Computed values

Formula; Space group; Method; Result; expt.
AlBAsSb; Pmm2, orthorhombic; PET-OMat-S (machine-learned potential); "shear modulus (Hill average) 41.40 GPa; Young's modulus (Hill average) 104.9 GPa; Poisson's ratio (Hill average) 0.266; Vickers hardness (empirical estimate) 6.252 GPa; longitudinal speed of sound in a polycrystal 5.332 km/s; transverse speed of sound in a polycrystal 3.009 km/s"; -
LaIrC2; Cmcm, orthorhombic; DFT-PBEsol; "shear modulus (Hill average) 96.92 GPa; Young's modulus (Hill average) 247.2 GPa; Poisson's ratio (Hill average) 0.275; longitudinal speed of sound in a polycrystal 5.471 km/s; transverse speed of sound in a polycrystal 3.047 km/s; elastic Debye temperature 417.9 K"; -
ScTiNi4; F-43m, cubic; PET-OMat-S (machine-learned potential); "shear modulus (Hill average) 68.16 GPa; Young's modulus (Hill average) 179.1 GPa; elastic constant C11 231.3 GPa; elastic constant C12 124.5 GPa; elastic constant C44 80.24 GPa; Poisson's ratio (Hill average) 0.314"; -
wurtzite InN; P63mc; DFT-PBEsol; "shear modulus (Hill average) 54.28 GPa; Young's modulus (Hill average) 143.6 GPa; Poisson's ratio (Hill average) 0.323; longitudinal speed of sound in a polycrystal 5.484 km/s; transverse speed of sound in a polycrystal 2.804 km/s; elastic Debye temperature 375.2 K"; Debye temperature = 660 K (wurtzite, calorimetric, calorimetry)